DFT results

crystal, system, experimental value, method, remark, result
Au(001)/GaAs(001) contact with an interfacial H interstitial, 1.56×10¹⁴ per cm², -, HSE06, a lone dopant may differ; an idealized interface; the same calculation in r2SCAN failed its lab check on Si and Ge, Schottky barrier height for electrons 0.77 eV; barrier height for hole injection from the contact 0.58 eV
film of P4/mmm TiAl(001) on Cmce Ba2PdF6(100), -, -, r²SCAN+rVV10 with HSE06 band edges, this method failed a lab check: a barrier's change between two metals on one substrate, barrier height ΦBn 1.25 eV; barrier height ΦBp 2.78 eV
CdZnTe2(001)/NbCrN interface, -, -, r²SCAN with HSE06 band edges, this method failed its lab check, barrier height ΦBn 0.35 eV; barrier height ΦBp 1.12 eV
film of P6_3/mmc Ti3Al(20-21) on Pnnm RuAs2(010), -, -, r²SCAN+rVV10 with HSE06 band edges, this method failed a lab check: a barrier's change between two metals on one substrate, barrier height ΦBn -0.02 eV; barrier height ΦBp 1.02 eV
C substituting for Si at the TiSi(101)/Si(001) interface, 1.69×10¹⁴ per cm², -, HSE06, another sort of site lies lower; a lone dopant may differ; an idealized interface; the same calculation in r2SCAN failed its lab check, Schottky barrier height for electrons 0.61 eV; barrier height for hole injection from the contact 0.55 eV
film of Cmcm CrB(010) on P6_3/m AcBr3(10-11), -, -, r²SCAN+rVV10 with HSE06 band edges, this method failed a lab check: a barrier's change between two metals on one substrate, barrier height ΦBn 1.62 eV; barrier height ΦBp 3.31 eV
Ag(001)/corundum-structured Al2O3(11−20) stack, -, "Ag on Al2O3: Schottky barrier for electrons = 2.71 eV (film, 77 K, thermally grown AlOx, 2.5 nm, Fowler-Nordheim tunnelling onset)", r²SCAN+rVV10 with HSE06 band edges, -, barrier height ΦBn 3.35 eV
Ca5Si3 on c-BN(110), -, -, r²SCAN with HSE06 band edges, this method failed its lab check, barrier height ΦBn 1.96 eV; barrier height ΦBp 3.83 eV
film of Fddd TiGe2(010) on Aea2 Si2CN4(100), -, -, r²SCAN+rVV10 with HSE06 band edges, this method failed a lab check: a barrier's change between two metals on one substrate, barrier height ΦBn 2.74 eV; barrier height ΦBp 3.03 eV
film of Im-3m Nb(100) on P-1 HfZrO4(001) [baddeleyite (001)], -, -, r²SCAN+rVV10 with HSE06 band edges, this method failed a lab check: a barrier's change between two metals on one substrate, barrier height ΦBn 0.96 eV; barrier height ΦBp 4.41 eV
film of Fm-3m Co2FeAl(100) on Cmc2_1 SrBi2Ta2O9(100), -, -, r²SCAN+rVV10 with HSE06 band edges, this method failed a lab check: a barrier's change between two metals on one substrate, barrier height ΦBn 1.22 eV; barrier height ΦBp 2.51 eV
film of Pnma TiSi(001) on F-43m GaN(111)A, -, -, r²SCAN+rVV10 with HSE06 band edges, this method failed a lab check: a barrier's change between two metals on one substrate, barrier height ΦBn 0.95 eV; barrier height ΦBp 2.06 eV
In_Ge or In_Si substitutional defect at the PtSi(110)/Si0.5Ge0.5(111) interface, 1.25×10¹⁴ per cm², -, r2SCAN, the Fermi level reaches a band edge; an idealized interface; this method failed its lab check, Schottky barrier height for electrons 0.67 eV; barrier height for hole injection from the contact -0.08 eV
Zr on InGaAs2(001), -, -, r²SCAN with HSE06 band edges, this method failed a lab check: a barrier's change between two contacts on one III–V crystal; this method failed a lab check: a barrier's change between two nitrides or other such compounds on Si or Ge, barrier height ΦBn -0.16 eV; barrier height ΦBp 0.67 eV
"Si(100)/Mo3Si interface, with Be segregation", -, -, r²SCAN with HSE06 band edges, this method failed its lab check, barrier height ΦBn 0.48 eV; barrier height ΦBp 0.64 eV
film of Fm-3m Co(111) on Fm-3m K2Se(111), -, -, r²SCAN+rVV10 with HSE06 band edges, this method failed a lab check: a barrier's change between two metals on one substrate, barrier height ΦBn -0.36 eV; barrier height ΦBp 3.32 eV
H-terminated diamond(100)/MgB2 interface, -, -, r²SCAN with HSE06 band edges, this method failed its lab check, barrier height ΦBn 4.90 eV; barrier height ΦBp 0.40 eV
ZnO(10-10)/Ta3B4 interface, -, -, r²SCAN with HSE06 band edges, this method failed its lab check, barrier height ΦBn 0.09 eV; barrier height ΦBp 2.41 eV
film of Fm-3m NiSi2(111) on Fd-3m Si(111), -, "NiSi2 on Si: Schottky barrier for electrons = 0.66 eV (n-type Si, polycrystalline silicide, same on (111) and (100)), Schottky barrier for holes = 0.45 eV (single crystal, film, (100) face, epitaxial, fully faceted, 7-fold type A {111} facets)", r²SCAN+rVV10 with HSE06 band edges, this method failed a lab check: a barrier's change between two metals on one substrate, barrier height ΦBn 0.58 eV; barrier height ΦBp 0.53 eV
1L arsenene contacted by Ag(110), -, -, r²SCAN+rVV10 with HSE06 band edges, "this method failed a lab check: a barrier's change between two contacts, against spectra", barrier height ΦBn 0.519 eV; barrier height ΦBp 1.585 eV
film of R-3m PtCoO2(0001) on I4_1/amd ThCl4(100), -, -, r²SCAN+rVV10 with HSE06 band edges, this method failed a lab check: a barrier's change between two metals on one substrate, barrier height ΦBn 0.53 eV; barrier height ΦBp 4.55 eV
Ga2AsP(001)/Lu interface, -, -, r²SCAN with HSE06 band edges, this method failed a lab check: a barrier's change between two contacts on one III–V crystal; this method failed a lab check: a barrier's change between two nitrides or other such compounds on Si or Ge, barrier height ΦBn 0.48 eV; barrier height ΦBp 1.32 eV
3C-SiC(110)/HfSn interface, -, -, r²SCAN with HSE06 band edges, this method failed its lab check, barrier height ΦBn 0.30 eV; barrier height ΦBp 1.92 eV
P63/mmc Cr2AlC(0001) on I-42m Cu2CdGeTe4(110), -, -, r²SCAN+rVV10 with HSE06 band edges, this method failed a lab check: a barrier's change between two metals on one substrate, barrier height ΦBn 0.10 eV; barrier height ΦBp 0.42 eV